## GeSbTe3 (space group P21/m, monoclinic)
rVV10 results
remark: without LO-TO splitting
highest zone-center phonon frequency: 168 cm-1

## cubic antiperovskite Ca3GeO (space group Pm-3m), at 4 GPa
r2SCAN results
remark: without LO-TO splitting
highest zone-center phonon frequency: 391 cm-1

## HfRuI6 (space group P-31m), +1.5% biaxial strain in the (0001) plane
HSE06+D3 results
remark: without LO-TO splitting
highest zone-center phonon frequency: 208 cm-1

## W2NiAl3 (space group R-3m, rhombohedral), -4.5% [0001] uniaxial strain
EAM (force field) results
remark: doubtful: it relaxed to a cell whose proportions differ from the given one's by over 8%; without LO-TO splitting
highest zone-center phonon frequency: 464 cm-1

## ordered Cs0.5Na0.5CdSb (space group P-3m1, trigonal)
WC results
remark: without LO-TO splitting
highest zone-center phonon frequency: 197 cm-1

## AgNaSn2I6 (space group R3, rhombohedral)
PBEsol results
remark: without LO-TO splitting
highest zone-center phonon frequency: 141 cm-1

## In5Al2As4P3 (space group R3m), +2.25% shear strain between [1-100] and [0001]
PBEsol results
remark: without LO-TO splitting
highest zone-center phonon frequency: 426 cm-1

## Mg3GeSe4 (space group I-42m, tetragonal), in the unit cell of Mg3SnSe4
r2SCAN results
remark: without LO-TO splitting
highest zone-center phonon frequency: 268 cm-1

## LaIrSiC (space group P4/nmm, tetragonal)
PBEsol results
remark: without LO-TO splitting
highest zone-center phonon frequency: 823 cm-1

## ordered YSc0.5Al0.5N2 (space group Pmmm, orthorhombic)
HSE06 results
remark: without LO-TO splitting
highest zone-center phonon frequency: 686 cm-1

## In2Ga2NSb3 (space group P3m1), +2.4% shear strain between [11-20] and [0001]
PET-MAD-S 1.6 (machine-learned potential) results
remark: without LO-TO splitting
highest zone-center phonon frequency: 521 cm-1

## Cd5OSe4 (space group I-4m2), on the lattice of Cd5OS4
r2SCAN results
remark: without LO-TO splitting
highest zone-center phonon frequency: 451 cm-1

## MgTiFe4 (space group F-43m)
PBEsol results
remark: doubtful; without LO-TO splitting
highest zone-center phonon frequency: 386 cm-1

## Pb4MgTeSe4 (space group I4/m, tetragonal)
r2SCAN results
remark: without LO-TO splitting
highest zone-center phonon frequency: 165 cm-1

## MgSc3Pt2 (space group P4/mmm)
PBEsol results
remark: without LO-TO splitting
highest zone-center phonon frequency: 302 cm-1

## ordered Ga0.5Al0.5BSb2 (space group Pmm2, orthorhombic), (001) plane strained biaxially by +3%, remaining dimensions unchanged
r2SCAN results
remark: without LO-TO splitting
highest zone-center phonon frequency: 487 cm-1